First-principles data

| Crystal | System | Theory | Remark | Mean out-of-plane polar cation-anion offset in the bulk [Å] |
|---|---|---|---|---|
| hexagonal wurtzite Al<sub>0.67</sub>Sc<sub>0.33</sub>N(0001) slab between the Ti-terminated (111) surfaces of two TiN electrodes shorted together | 8 cation layers, zigzag-chain ordered alloy, rock-salt TiN lattice-matched to the film, abrupt monodomain, interfacial electrode metal plane at the top interface substituted by Ta, polarization directed toward the top interface | r2SCAN+rVV10 | not checked against measurements | 0.50 |
| shorted capacitor of polar (Pca21) Hf0.5Zr0.5O2 (001) on Ti-ended TiN(111) and under Ir(111) | 8 cation planes thick, ordered alloy, rock-salt TiN and fcc Ir strained to fit the film, abrupt single-domain model, polarization counted from cubic fluorite, polarized toward the top interface | r2SCAN+rVV10 | not checked against measurements | 0.29 |
| tetragonal KNbO<sub>3</sub>(001) thin film (space group P4mm) with vanadium (001) top and bottom electrodes shorted together | 17 cation planes thick, ending in KO, bcc V strained to fit the film, started as one domain, polarity named as it started | r2SCAN+rVV10 | not checked against measurements | 0.14 |
| a shorted capacitor of wurtzite Al0.86Sc0.14N (0001) between Ti(0001) electrodes | 8 cation planes thick, ordered alloy with zigzag chains of the rarer cation, hcp Ti strained to fit the film, single domain | r2SCAN+rVV10 | not checked against measurements | 0.56 |
| (001)-oriented ferroelectric PbTiO<sub>3</sub> film (P4mm) sandwiched between short-circuited VN(001) electrodes | 16 cation planes thick, ending in TiO2 below and PbO above, rock-salt VN strained to fit the film, abrupt single-domain model, polarized toward the top interface | r2SCAN+rVV10 | not checked against measurements | 0.41 |
| a shorted capacitor of tetragonal (P4mm) BaTiO3 (001) between Al(001) electrodes | 16 cation planes thick, ending in TiO2 below and BaO above, fcc Al strained to fit the film, started as one domain, polarized toward the top interface, polarity named as it started | r2SCAN+rVV10 | not checked against measurements | 0.14 |
| shorted metal-ferroelectric-metal structure of Pca2_1 Hf<sub>0.5</sub>Zr<sub>0.5</sub>O<sub>2</sub>(001) with N-terminated TiN(111) as top and bottom electrodes | 8 cation planes thick, ordered alloy, rock-salt TiN strained to fit the film, abrupt single-domain model, polarization counted from cubic fluorite, with 1 O added for each outermost cation at its top interface, polarized away from the top interface | r2SCAN+rVV10 | not checked against measurements | 0.29 |
| Au(001) top electrode / P4mm PbTiO<sub>3</sub>(001) / SrO-terminated SrRuO<sub>3</sub>(001) bottom electrode stack under short-circuit conditions | 17 cation layers ending in TiO<sub>2</sub>, cubic perovskite SrRuO<sub>3</sub> and fcc Au coherently strained to the film, ideal abrupt interfaces, single-domain, P ↓ spontaneously reversed from P ↑ | r2SCAN+rVV10 | not checked against measurements | 0.41 |